Simulation summary

Q: What does harmonic transition-state theory on rev-vdW-DF2 give for H–O bond cleavage in adsorbed OH on Ir(111), leaving H* and O* (remark: this method missed its lab check on barriers)?
A: The log10(k1/s⁻¹), forward step, T = 200 °C is 4.7, the log10(k1/s⁻¹), forward step, T = 300 °C is 6.2, the log10(k1/s⁻¹), forward step, T = 400 °C is 7.2 and the log₁₀(k_−1/s⁻¹), reverse step, per site with θ = 1 for each reacting adsorbate, T = 300 °C is 3.1.

Q: What does harmonic transition-state theory on r2SCAN+rVV10//rev-vdW-DF2 give for the reaction Ti(N(CH3)2)Cl2* → TiCl2* + N(CH3)2* on Si/Ti-terminated C54-TiSi2(131) (axes a < b < c) (remark: the same calculation in rev-vdW-DF2 missed its lab check on barriers)?
A: The log10(k1/s⁻¹), forward step, T = 200 °C is -1.8, the log10(k1/s⁻¹), forward step, T = 300 °C is 0.6, the log10(k1/s⁻¹), forward step, T = 400 °C is 2.2 and the log₁₀(k_−1/s⁻¹), reverse step, per site with θ = 1 for each reacting adsorbate, T = 300 °C is 2.6.